DFT results

Within r²SCAN, the B2GaO6Sc(10-11) surface (R-3, no. 148) (terminated by half a plane of Ga over O, from the bulk band edges) is found to have an ionization energy of 8.57 eV.
the Al8Fe4Zr(101) surface (I4/mmm, no. 139) (terminated by Al over Fe2Al2 and, on the other side, terminated by Al over ZrFe2Al2) was studied in r²SCAN, where its mean E_surf equals 1.94 J/m2 and its half the trace of the mean surface stress tensor (tensile positive) equals 0.9 N/m.
Within r2SCAN+rVV10, the ordered Mg0.25Cd0.75Te(001) surface (Amm2, no. 38) (terminated by half a plane of Cd over 2 Te, from the bulk band edges) is found to have an ionization energy of 5.47 eV.
Within r²SCAN, the Ni2P2Sc(101) surface (I4/mmm, no. 139) (terminated by P over Ni) is found to have a Δz of surface P (positive away from the slab center) of -0.04 angstrom.
Within HSE, the LiNO3·3H2O(110) surface (Cmcm, no. 63) (terminated by H over OH, from the bulk band edges) is found to have an ionization energy of 7.68 eV.
Within r2SCAN with HSE06 band edges, a vacancy on the yttrium sublattice (V_Y) in half-Heusler PdSbY (optimal growth conditions for forming the defect) is found to have a defect formation enthalpy with the Fermi energy at midgap of 1.33 eV.
Within r²SCAN, the rocksalt NPa(100) surface (terminated by NPa over NPa) is found to have an average surface stress (fxx + fyy)/2 (positive in tension) of 4.2 N/m.
the IrLiSn4(101) surface (I4/mcm, no. 140) (terminated by Sn over Li) was studied in r²SCAN, where its electron work function equals 3.95 eV.
the Ba4O6Zr(11-20) surface (R-3c, no. 167) (terminated by 2 Ba over 2 O, from the bulk band edges) was studied in r²SCAN, where its ionization energy equals 3.61 eV.
Within r²SCAN, the KO4PSr(210) surface (Pnma, no. 62) (terminated by O over O, from the bulk band edges) is found to have an ionization energy of 6.39 eV.
Cl on O's site in M-YTaO4 (C2/c) (site 8f at 0.16 0.29 0.66, in the growth that favours it most) was studied in r2SCAN with HSE06 band edges (remark: further charges may be stable), where its defect formation enthalpy with the Fermi energy at midgap equals 1.20 eV.
Within HSE, a vacancy on the sulfur sublattice (V_S) in FSTb (P4/nmm, no. 129) (remark: further charges may be stable; 4f levels left out) is found to have an E(2+/+) - E_VBM of 2.08 eV, an E_CBM - E(2+/+) of 0.09 eV, an E(+/0) - E_VBM of 2.15 eV and an E_CBM - E(+/0) of 0.02 eV.